DFT results

When IrO4Sr2 [I4/mmm] is calculated with r²SCAN (remark: has imaginary modes; may be too low, without LO-TO splitting), the highest lattice vibrational frequency is 840 cm^-1.